Computed values

At the ensemble Monte Carlo (on r2SCAN's valleys corrected by HSE06) level, GaHg2AgS4 (space group Pmn21) (bands: hse06, direction: slowest, kelvin: 300, field: 100, length: 50) shows a peak of the electron velocity-field curve along the slowest crystal direction of 1.84 10⁷ cm/s, an applied field bringing electrons to 90% of peak drift velocity in the direction of slowest transport of 30 kV/cm, a field at the electrons' peak velocity, in the slowest direction of 39 kV/cm, a drop in electron drift velocity from the peak-velocity field to twice that field, along the slowest direction of 32 %, a drift velocity of electrons under a 100 kV/cm field applied in the slowest transport direction of 1.05 10⁷ cm/s and an electron energy E_avg (slowest direction, 100 kV/cm) of 1.135 eV.